According to r2SCAN+rVV10, Ga₁₉P₇Se₁₃ in Cm, no. 8 has a D_calc of 4.76 g/cc, a formation energy with respect to competing phases of 25 meV/atom and a cohesive energy of 3.61 eV/atom.
At the DFT (PBEsol) level, TaNb₃C₄ in Cmmm, no. 65 shows a D_calc of 9.58 g/cc, a formation energy with respect to competing phases of 14 meV/atom and a density of states at the Fermi energy of 0.34 per eV per atom.